Crystal & System & Theory & Remark & Result \\
\hline
t-HfO$_2$:Al (P42/nmc) with 12.5% Al on the cation sublattice and 3.12% charge-compensating V_O on the O sublattice & on a (001) polar-phase template at -2% epitaxial strain, in its own energetically favored orientation, one Hf$_{28}$Al$_4$O$_{62}$ quasirandom configuration & LDA & the same calculation in r2SCAN+rVV10 missed its lab check; the tetragonal cell is distorted, and is tetragonal only on average & ε$_r$^S (static, mean) 23.7; out-of-plane static permittivity at constant strain, with the four-fold axis perpendicular to the film 18.6; ε$_{min}$^S (static, smallest principal value) 18.2; intermediate principal component of the static permittivity tensor (clamped) 22.5; largest eigenvalue of the static dielectric tensor at fixed strain 30.3 \\
t-phase HfO$_2$ (space group P42/nmc) with 3.12 cation% Al and 3.12 cation% Nb & fully relaxed, single Hf$_{30}$AlNbO$_{64}$ SQS & HSE & the same calculation in r2SCAN+rVV10 missed its lab check; the tetragonal cell is distorted, and is tetragonal only on average; the cell is held, and may deform if free; functionals disagree widely & ε$_r$^S (static, mean) 22.6; ε$_{min}$^S (static, smallest principal value) 15.8; intermediate principal component of the static permittivity tensor (clamped) 25.0; largest eigenvalue of the static dielectric tensor at fixed strain 27.0 \\